Calculated properties

A (11-20)-oriented surface of AcCsS₂ (R-3m) (4.4-Å-thick slab) was studied in HLE17, where its calculated smallest direct gap equals 3.495 eV.
Within hybrid DFT (HSE06), Al₂Ga₂Se₅Te (P1) (remark: doubtful) is found to have a hole mass (harmonic mean over directions) of 0.508 m_e.